First-principles data

When Gd$_{2}$CaO$_{4}$ [Fd-3m, cubic] is calculated with DFT (r2SCAN), the fractional change in magnetic moment per fractional change in volume is 0.02 and the incompressibility K is 114 GPa.
We ran r2SCAN+rVV10 on GaInAg$_{2}$Te$_{2}$Se$_{2}$ [C2, monoclinic] and found that its elastic constant C$_{44}$ is 19.1 GPa, its elastic constant C$_{55}$ is 9.8 GPa, its elastic constant C$_{66}$ is 18.0 GPa, its elastic constant C$_{15}$ is 1.5 GPa, its elastic constant C$_{25}$ is 1.3 GPa and its elastic constant C$_{35}$ is 1.3 GPa.
When Au$_{2}$PtBa$_{2}$ [C2/m, monoclinic] is calculated with DFT (r2SCAN), the Ba 5d PDOS at E$_{F}$ (states/eV/Ba atom) is 0.43, the Pt 5d PDOS at E$_{F}$ (states/eV/Pt atom) is 0.19 and the Au 5d PDOS at E$_{F}$ (states/eV/Au atom) is 0.055.
We ran DFT (r2SCAN) on AuSbO3 [C2/m] and found that its L* is 46, its a* is 0.00, its CIE b* is -3 and its C* (CIELAB color) is 3.
We ran DFT (r2SCAN) on Ga$_{3}$NiTa$_{2}$ [P6$_{3}$/mmc, hexagonal] and found that its real permittivity ε′ at 633 nm is 8.7 and its absorptive part ε$_{2}$ of the complex permittivity for 633 nm light is 18.
We ran DFT (r2SCAN) on Zn$_{6}$Ag$_{5}$Pd [Immm, orthorhombic] and found that its interband part of Im ε(ω) at a photon energy of 0.5 eV is 46, its interband part of Im ε(ω) at a photon energy of 0.75 eV is 14, its interband part of Im ε(ω) at a photon energy of 1 eV is 5.4, its interband part of Im ε(ω) at a photon energy of 1.25 eV is 2.8, its interband part of Im ε(ω) at a photon energy of 1.5 eV is 1.8 and its interband part of Im ε(ω) at a photon energy of 2 eV is 1.1.
We ran DFT (r2SCAN) on Ga$_{9}$Zn$_{2}$La$_{3}$ [Immm, orthorhombic] and found that its shortest Zn–Ga distance is 2.58 Å, its smallest gallium–gallium separation d$_{min}$ is 2.61 Å and its shortest La–Ga distance is 3.18 Å.
We ran DFT (r2SCAN) on V$_{2}$Sc$_{2}$Ge$_{2}$N [I4/mmm, tetragonal] and found that its number of 4p electrons per germanium atom in filled states is 3.4, its occupied Ge 4p band centre relative to E$_{F}$ is -2.77 eV, its number of 2p electrons per nitrogen atom in filled states is 4.2 and its occupied N 2p band centre relative to E$_{F}$ is -5.44 eV.
When C$_{7}$H$_{12}$N$_{12}$O$_{4}$S [P-1, triclinic] is calculated with r2SCAN+rVV10, the shortest O–S distance is 1.53 Å.
We ran DFT (r2SCAN) on Cd$_{3}$Rb$_{2}$O$_{4}$ [C2/c, monoclinic] and found that its EFG V$_{zz}$ (Rb) is -5.20 ×10²¹ V/m², its EFG asymmetry parameter η at the Rb site is 0.87, its magnitude of C$_{Q}$(Rb) is 16.8 MHz and its Rb NQR frequency ν$_{NQR}$ (highest line) is 9.40 MHz.
We ran r2SCAN+rVV10 on Pd$_{2}$FeO$_{6}$ [P-31m, trigonal] and found that its elastic constant C$_{11}$ is 309 GPa, its elastic constant C$_{12}$ is 99.4 GPa, its elastic constant C$_{13}$ is 27.3 GPa, its elastic constant C$_{33}$ is 46.7 GPa, its elastic constant C$_{44}$ is 15.7 GPa and its elastic constant C$_{15}$ is 8.4 GPa.
We ran r2SCAN+U on CoP$_{4}$O$_{12}$ [P-1, triclinic] and found that its elastic constant C$_{11}$ is 61.2 GPa, its elastic constant C$_{12}$ is 8.6 GPa, its elastic constant C$_{13}$ is -3.8 GPa, its elastic constant C$_{22}$ is 30.8 GPa, its elastic constant C$_{23}$ is -0.2 GPa and its elastic constant C$_{33}$ is 48.5 GPa.
We ran DFT (r2SCAN) on Al$_{5}$Zn$_{3}$La$_{2}$ [P-4m2, tetragonal] and found that its plasma frequency ω$_{p}$ is 3.14 eV, its r.m.s. Fermi speed is 5.95 ×10⁵ m/s, its ρ·λ is 31.3 ×10⁻¹⁶ Ω m², its minimum plasma frequency is 2.40 eV, its plasma frequency along the direction where it is highest is 3.46 eV and its best-axis ρλ is 26.8 ×10⁻¹⁶ Ω m².
When Mo$_{2}$InCaO$_{8}$ [I-4, tetragonal] is calculated with r2SCAN+U, the average Bader volume per Ca atom is 11.0 Å^3, the average Bader volume per In atom is 11.5 Å^3, the average Bader volume per Mo atom is 10.0 Å^3 and the average Bader volume per O atom is 12.9 Å^3.
When V$_{5}$NaBr$_{12}$ [P1, triclinic] is calculated with hybrid DFT (HSE06), the max abs(m) in V atomic spheres is 2.59 μ_B.
When Zn$_{3}$Pt$_{2}$La [P6/mmm, hexagonal] is calculated with DFT (r2SCAN), the calculated band gap with SOC is 0.00 eV.
We ran DFT (r2SCAN) on Hf2GeSb3 [P-4m2] and found that its shortest Ge–Sb distance is 2.79 Å, its shortest Hf–Ge distance is 2.97 Å and its shortest Hf–Sb distance is 2.97 Å.
We ran DFT (r2SCAN) on Tb2RhSi3 [P63/mmc] (remark: metallic, and in good metals electrons carry most of the heat) and found that its ratio of bulk to shear moduli (K/G) is 1.48, its longitudinal wave velocity is 5.43 km s⁻¹, its transverse wave speed c$_{T}$ is 3.24 km s⁻¹, its mean sound velocity v$_{m}$ is 3.58 km s⁻¹, its Debye temperature (Θ$_{D}$) is 399 K and its minimum lattice thermal conductivity is 0.93 W m⁻¹ K⁻¹.
When Al$_{5}$Ag$_{7}$La [Imm2, orthorhombic] is calculated with DFT (r2SCAN), the E$_{f}$ is -0.2 eV atom⁻¹.
We ran DFT (r2SCAN) on CrNi6Al [P4/mmm] and found that its shortest Cr–Ni distance is 2.48 Å, its smallest nickel–nickel separation d$_{min}$ is 2.48 Å and its shortest Ni–Al distance is 2.49 Å.
When PtRhRuNb [Pmmm, orthorhombic] is calculated with DFT (r2SCAN), the V/N is 15 Å^3/atom.
We ran DFT (r2SCAN) on Ga$_{4}$Nb$_{2}$Ca [I4/mmm, tetragonal] and found that its smallest gallium–gallium separation d$_{min}$ is 2.72 Å, its smallest niobium–niobium separation d$_{min}$ is 2.75 Å and its shortest Ca–Ga distance is 2.89 Å.
We ran r2SCAN + SOC on C$_{6}$H$_{7}$O$_{3}$F [P1, triclinic] and found that its valence-band spin splitting is 0.00 meV and its conduction band spin-splitting energy is 0.00 meV.
When NiCo [I4$_{1}$/amd, tetragonal] is calculated with DFT (r2SCAN), the reflectivity (450 nm) is 65 %, the reflectivity (550 nm) is 64 %, the reflectivity (633 nm) is 64 % and the reflectivity (650 nm) is 65 %.
When Ga$_{3}$Ir$_{2}$Hf$_{3}$ [P-62m, hexagonal] is calculated with DFT (r2SCAN), the wavelength of the dip in R(λ) is 400 nm and the reflectivity at the bottom of the spectral dip is 48 %.
When HfCrTlSe$_{4}$ [P2/m, monoclinic] is calculated with r2SCAN+rVV10, the valence-band hole effective mass at an angle of 3° to a is 0.23 m0, the m*$_{h}$,b is 0.63 m0 and the m* of holes at 3° from the normal to (001) is 8.3 m0.
When Cs3Pb2CeSe6 [C2/m, #12] is calculated with r2SCAN+rVV10, the plasma frequency ω$_{p}$ is 1.42 eV, the r.m.s. Fermi speed is 2.12 ×10⁵ m/s, the ρ·λ is 54.3 ×10⁻¹⁶ Ω m², the minimum plasma frequency is 0.42 eV, the plasma frequency along the direction where it is highest is 1.75 eV and the best-axis ρλ is 36.3 ×10⁻¹⁶ Ω m².
We ran DFT (r2SCAN) on Rh$_{7}$Mg [Fm-3m, cubic] and found that its Bader partial charge averaged over Mg sites is 1.63 e and its Bader partial charge averaged over Rh sites is -0.23 e.
When CsCdPuCl6 [Imma] is calculated with r2SCAN+U, the magnitude of m$_{s}$(Pu) with SOC is 4.55 μ_B and the total spin moment (SOC included) is 4.85 μB per formula unit.
We ran r2SCAN shifted to the HSE06 gap on skutterudite Co$_{2}$Ge$_{3}$Se$_{3}$ and found that its long-wavelength index of refraction is 3.92, its high-frequency dielectric constant ε$_{∞}$ is 15.4, its RI at 589 nm is 5.07, its optical birefringence (λ → ∞) is 0.008, its birefringence (λ = 589 nm) is 0.022 and its threshold energy for direct absorption of 1 per micrometer is 1.35 eV.
When Zr$_{2}$AsTe$_{2}$ [R-3m, rhombohedral] is calculated with r2SCAN+rVV10, the number of 5s electrons per tellurium atom in filled states is 1.8, the occupied Te 5s band centre relative to E$_{F}$ is -11.08 eV, the number of 5p electrons per tellurium atom in filled states is 4.3 and the occupied Te 5p band centre relative to E$_{F}$ is -2.65 eV.
When Y$_{5}$As$_{4}$Te [Immm, orthorhombic] is calculated with r2SCAN+rVV10, the density of states at the Fermi level with spin-orbit coupling is 0.19 per eV per atom.